{"formula": "Ni5SnSe2", "sg": "I4/mmm", "case": "sheet, 1 layer", "xc": "rVV10", "work function [eV]": 4.84}
{"formula": "tetragonal CdIn3Mg4", "sg": "#123", "xc": "DFT (r2SCAN)", "theoretical band gap [eV]": 0.00}
{"formula": "Ni8Zr7Ti", "sg": "I4/mmm", "xc": "DFT (r2SCAN)", "net moment [μB per atom]": 0.19}
{"formula": "trigonal Pd3Se2Te8Ti2", "sg": "#156", "xc": "optB88-vdW", "density of states within about 0.4 eV of the Fermi level [states/eV per atom]": 0.626}
{"formula": "rhombohedral ClH2La", "sg": "#166", "xc": "DFT (LDA)", "remark": "doubtful: it includes the strain energy of another functional's geometry", "energy of formation [eV per atom]": -1.38}
{"formula": "tetragonal Cu2GaLaSn(1 0 0) surface", "sg": "#129", "case": "8.7 Å slab", "xc": "DFT (PBEsol)", "density of states within about 0.2 eV of the Fermi level [states/eV per atom]": 0.723}
{"formula": "Cu2SnCl6", "sg": "R3", "case": "sheet, 1 layer", "xc": "r2SCAN+rVV10", "remark": "doubtful: it includes the strain energy of another functional's geometry", "energy of formation [eV per atom]": -0.88}
{"formula": "rhombohedral nickel oxide (NiO)", "sg": "#166", "case": "Mn dopant on a Ni site, 1/14 substitution", "xc": "DFT (r2SCAN)", "substitution energy [eV]": -1.48}
{"formula": "trigonal Al3MoN6W2", "sg": "#156", "xc": "DFT (r2SCAN)", "spin polarisation near the Fermi level [%]": -26.49, "largest spin moment on one atom [μB]": 0.333}
{"formula": "rhenium ditelluride (ReTe2)", "case": "(001) film, thickness ≈ 13 Å, S substituted for the outermost Te", "xc": "r2SCAN+rVV10", "work function [eV]": 5.06}
{"formula": "Au2BiSr2", "case": "(110) film, approximately 14 Å thick, indexed in the ordered unit cell, with La on the outermost Sr sites", "xc": "DFT (PBEsol)", "theoretical band gap [eV]": 0.00}
{"formula": "orthorhombic Cu3Nb4", "sg": "#65", "case": "Mo dopant on a Nb site (15-fold site), 1/16 substitution", "xc": "r2SCAN+D3(BJ)-ATM+SOC", "remark": "doubtful: it includes the strain energy of another functional's geometry", "substitution energy [eV]": 0.49}
{"formula": "Hf3Pt4Si4", "sg": "C2/m", "case": "Ge substituting for Si (next to 3 Hf and 6 Pt), 1 in 12", "xc": "hybrid DFT (HSE06)", "density of states within about 0.4 eV of the Fermi level [states/eV per atom]": 0.214}
{"formula": "monoclinic HgK2Te2(1 1 0) surface", "sg": "#12", "case": "14.6 Å slab", "xc": "MS-PBEl", "electron affinity [eV]": 1.41}
{"formula": "Ti5In2N3", "sg": "R-3m", "case": "Tl substituting for In, 1 in 8", "xc": "r2SCAN+rVV10+SOC", "remark": "doubtful: it includes the strain energy of another functional's geometry", "substitution energy [eV]": 0.50}
{"formula": "tetragonal BCo2LaP", "sg": "#107", "case": "Y dopant on a La site, 1/5 substitution", "xc": "DFT (r2SCAN)", "density of states within about 0.4 eV of the Fermi level [states/eV per atom]": 0.549}